First-principles data

glassy InGaZnO₄, O atom (bonded to 1 In and 2 Ga; 2.07 Å from the defect) at an O vacancy holding two H (charge +2; as one H on metal and a hydroxyl; the missing O was bonded to 1 Ga and 3 Zn; nearest metals Zn at 1.8 Å, Zn at 1.9 Å, Zn at 2.7 Å, Ga at 3.1 Å and In at 3.4 Å) by r²SCAN (remark: such values missed their lab check; a learned potential made the glass) → C_Q(¹⁷O) 5.23 MHz, η_Q 0.82
the reaction Ir(CH2CHCHCH2)(Cp)* → Ir(CH2CHCCH2)(Cp)* + H* on Ir(111) by RPBE//rev-vdW-DF2 (remark: the reactant is unbound in this method, so this means little) → intrinsic activation energy of the surface step, from the adsorbed reactant 0.42 eV
zinc-blende AlP, Mo_{Al} center by DD-RSH-CAM → ZPL position for hole capture by a center of charge 0 1.53 eV, lattice reorganization energy λ (h⁺ capture, initial q = 0) 0.30 eV, mean phonon energy E_ph for capture of a hole by the 0 charge state 41 meV, Huang–Rhys factor S (lower bound, hole capture, q = 0) 7.2, classical NMP hole-capture barrier (initial charge state 0) 1.28 eV, luminescence band maximum for radiative capture of a hole by the defect with charge 0 1.23 eV
otherwise H-terminated Si(110), band of the antisymmetric Si-H stretch of SiH3 bonded to Si (2 modes per cell) at the reacting site before the step Si2H5* → SiH* + SiH4(g) (at two bonded surface atoms (Si-Si2H5 and Si-H)), supercell cross-section 1.3 nm² by r²SCAN+rVV10 → average length of the stretching bonds 1.485 Å, Cartesian IFC between the bonded atoms in the bond direction 16.7 eV/Å²
BN in F-43m, interstitial B, charge 0, spin 1/2, about C2v symmetry, nucleus: B with 4 N at 1.52 to 1.57 Å, 3.55 Å from the atom with the most spin, mean of 4 alike by HSE06 (remark: in a test radical the isotropic part was over 25% off the all-electron value) → smallest-magnitude principal value of the ¹¹B hyperfine tensor 3.60 MHz, intermediate-magnitude principal value of the ¹¹B hyperfine tensor 3.68 MHz, largest-magnitude principal value of A(¹¹B) 6.03 MHz, core-polarization contribution to the ¹¹B isotropic hyperfine coupling constant -0.51 MHz
methylated amorphous SiO2 (a model of SiOCH), with 2.8 Si-CH3 and 1.4 OH per nm², reaction O-H* + Ru(C6H6)(chd) → O-Ru(C6H6)(chd·H)* (Ru(C6H6)(chd) = (benzene)(1,3-cyclohexadiene)ruthenium), 1.45 nm² cell by rev-vdW-DF2//r²SCAN+rVV10 (remark: r2SCAN+rVV10 missed its lab check on barriers; a lower path may exist; one patch of a glass that a learned potential made; the slab may have a lower form) → barrier height measured from the adsorbed state 0.99 eV, transition-state level, with the zero of energy at the separated reactants 0.29 eV
N substituting for one Ti atom at a depth of 3.8 Å in Si/Ti-terminated Ti₅Si₃(0001), N shifts off the site during geometry optimization by BEEF-vdW on rescaled rev-vdW-DF2 geometries (remark: the same calculation in rev-vdW-DF2 missed its lab check on pure metals) → substitution energy of N for Ti (N referenced to gas-phase NH₃ minus 3/2 H₂, Ti to solid Ti) 3.58 eV
an isolated pair of neutral Ne and Ba atoms, lowest electronic state found, relative to the separate atoms by scalar-relativistic LDA (remark: not checked against measurements; the basis may hold a barely bound electron too tightly) → pair interaction energy at an interatomic distance of 0.35 Å 2780.5 eV
reaction iPr-dad* → CH3CH(CH3)NCHCH* + CH3CH(CH3)N* on Si-terminated NiSi2(111), iPr-dad: 1,4-diisopropyl-1,4-diazabutadiene by r²SCAN+rVV10//rev-vdW-DF2 (remark: the same calculation in rev-vdW-DF2 missed its lab check) → intrinsic activation energy of the surface step, from the adsorbed reactant 1.55 eV, E_TS − E(gas-phase reactant) -1.44 eV
zinc-blende Si₀.₅Ge₀.₅ in F4̄3m, Oᵢ–v_{Ge} pair, atomically ordered alloy, global-minimum geometry for each charge state q by r²SCAN (remark: not checked against measurements) → lowest principal elastic dipole moment at charge 0 (positive sign: defect expands the lattice) -14.5 eV, intermediate eigenvalue of the elastic dipole tensor in charge state 0 (positive for lattice expansion) -14.1 eV, highest principal component of the elastic dipole tensor, P_max (charge state 0, positive for expansion of the host) 3.7 eV
Ta(CH₃O)₂(NH)* → Ta(CH₃O)(NH)* + CH₃O* on the N-terminated ε-TaN(101̄1) surface by RPBE//rev-vdW-DF2 (remark: an earlier saddle may be higher) → intrinsic activation energy of the surface step, from the adsorbed reactant 1.22 eV
single adatom of Ru on Cu(111) with one quarter of its top-layer sites taken by W by PBEsol (remark: the added element's arrangement is assumed) → d_min(adatom–Cu) at the saddle point of the lowest-energy hopping path 2.30 Å, height above the topmost atom of the clean surface at the saddle point of the lowest-barrier hop 1.43 Å, atoms-in-molecules (AIM) charge at the saddle point of the minimum-barrier hop -0.25 e, absolute Hirshfeld spin moment of the adatom at the saddle point of the easiest hop 0.14 μB
graphite(0001) surface, one impact of a neutral 36 eV Ar atom, incident along the normal, aimed at a point 0.1 Å from the middle of the widest gap between the top atoms, on a line that passes 1.32 Å from C at the top and 1.36 Å from C at the top, slab at 0 K, at the moment of the greatest force on the projectile by r²SCAN molecular dynamics (remark: one trajectory, not a mean) → instantaneous force on the projectile 33.2 eV/Å, projectile–nearest C distance 1.82 Å, projectile depth coordinate measured from the host's highest atom (positive into the solid) -0.99 Å, E_kin of the projectile 11.39 eV
Ru(EtCp)2 adsorbed on TiN(111), with a full layer of O in the places of the next N, and H on one O in three, molecular adsorbate, areal density 0.62 nm⁻² by r²SCAN+rVV10 (remark: an idealized termination) → net Bader charge of the adsorbate 0.05 e, ΔWF on adsorption -0.10 eV
aqueous cleavage of the Si-N bond of SiCl(OH)2-NHSiH3 (a cluster model of nitride with leftover Cl) by water (helped by H3PO4), microsolvated by 3 extra waters, 1 mol/L etchant, associative route by r²SCAN-D4/SMD//B3LYP-D4 (remark: this method missed its lab check; the change with temperature is unreliable; ωB97M-V's Si-N barriers are far below those from measured etch rates) → log10(k_Eyring/s⁻¹) per bond at 80 °C with 1 mol/L etchant 4.9, log10(k_Eyring/s⁻¹) per bond at 160 °C with 1 mol/L etchant 4.3
SiGe (F-43m) with 6.25% of the Ge atoms replaced by N (1.5×10²¹ cm⁻³), ordered alloy, neutral dopants in a periodic supercell, undoped r2SCAN lattice parameters, 3m site symmetry, without SOC by r²SCAN (remark: not checked against measurements; another form is close in energy, and other methods may prefer it) → spin-down (minority) shift on doping of the lowest branch of the split conduction band edge -0.197 eV, spectral wt. (lowest CB-edge sublevel, minority spin) 51 %, shift of the second-lowest minority-spin CBM-derived level upon doping 0.206 eV, minority-spin spectral weight of the second-lowest level of the split conduction band edge 31 %
MgSiO₃ with an amorphous structure, reaction Mg-O + HF → Mg-F + H-O of one molecule with one Mg-O bond, at one 2.02 Å bond picked for a low product, with the attacked Mg bonded to 5 O, and the leaving O to 1 Si and 2 Mg at angles of 91° and 137° to the bond by r²SCAN on r²SCAN+rVV10 geometries (remark: barely checked against measurements; a learned potential made the glass; other bonds change too; probably about 0.2 eV too low, to judge by coupled cluster on molecules; the search is unsure in glasses with a metal; a higher saddle may lie on the way; counted from a lower form of the glass) → ΔE‡ (relative to the separated gas molecule and glass) 0.06 eV
cubic RuAl in Pm3̄m, under uniaxial strain perpendicular to (110), in-plane lattice parameters fixed by r²SCAN (remark: run without spin, though a magnetic state lies lower at the highest stress) → stored elastic energy at 1.2% elongation 2.2 meV/atom, stored elastic energy at 3% elongation 13.3 meV/atom, stored elastic energy at 6% elongation 49.7 meV/atom, stored elastic energy at 9% elongation 104.4 meV/atom, stored elastic energy at 12% elongation 173.2 meV/atom, stored elastic energy at 15% elongation 252.8 meV/atom
adlayer of atomic Si on Ni/Si-terminated NiSi(010) (axes b < a < c), cell cross-section 1.16 nm^2 by optB88-vdW//rev-vdW-DF2 (remark: not checked against measurements; lies above a mixture of thinner and denser layers in rev-vdW-DF2) → adsorbate formation energy averaged over the layer, 10.4 nm⁻², with chemical potentials set by SiH₄(g) and H₂(g) -0.24 eV
isolated system of one neutral sulfur atom and one neutral tantalum atom, lowest potential curve found, separated-atom asymptote set to zero by scalar-relativistic LDA (remark: not checked against measurements) → pair interaction energy at an interatomic distance of 0.6 Å 870.6 eV, pair interaction energy at an interatomic distance of 0.7 Å 510.6 eV, pair interaction energy at an interatomic distance of 0.8 Å 312.6 eV
zinc-blende GaP in F4̄3m, Ti_{Ga} center, using elemental reference phases for the atomic chemical potentials by HSE06 (remark: a hybrid suits this metal reservoir poorly; not checked against measurements) → ΔH_f (E_F = E_VBM + E_g/2) 0.26 eV, favored charge state for the Fermi level at the gap center 0.00 e, formation energy in the +1 charge state with the Fermi level at the valence band maximum -0.31 eV, formation energy in the 0 charge state with the Fermi level at the valence band maximum 0.26 eV, formation energy in the -1 charge state with the Fermi level at the valence band maximum 1.82 eV
reaction Cu(dmap)2(g) → Cu(s) + 3 C(s) + CO2(g) + N2(g) + 6 CH4(g), dmap: 1-dimethylamino-2-propoxide by r²SCAN+rVV10//rev-vdW-DF2 (remark: this method missed its lab check, putting depositions too far uphill) → electronic reaction energy ΔE_r -3.74 eV, reaction free energy ΔG(T = 200 °C, p_i = 1 bar for each gas) -9.24 eV, reaction free energy ΔG(T = 300 °C, p_i = 1 bar for each gas) -10.25 eV, reaction free energy ΔG(T = 400 °C, p_i = 1 bar for each gas) -11.26 eV
NbI₃ adspecies on the Si termination of NbSi₂(101̄2) by detailed balance with unit sticking on r²SCAN+rVV10//rev-vdW-DF2 (remark: the same calculation in rev-vdW-DF2 missed its lab check on binding energies; the surface itself rearranges) → log₁₀ of the desorption rate coefficient in s⁻¹ at 200 °C -34.6, log₁₀ of the desorption rate coefficient in s⁻¹ at 300 °C -25.2, log₁₀ of the desorption rate coefficient in s⁻¹ at 400 °C -18.7
baddeleyite-type HfO₂, Hᵢ–C_{O} pair, 4-coordinate O site, mean O–Hf bond length 2.20 Å, spin-only moments 1 μB (charge 0) and 0 μB (charge -1), charge 0 in a higher-lying local minimum by r²SCAN (remark: one charge is never the lowest (negative U); such barriers missed their lab check, and real ones can be far lower) → ΔE_b for electron capture, q = 0 (classical, from potential energy curves along the configuration coordinate) 0.69 eV, E_b (Marcus), electron capture, q = 0 0.73 eV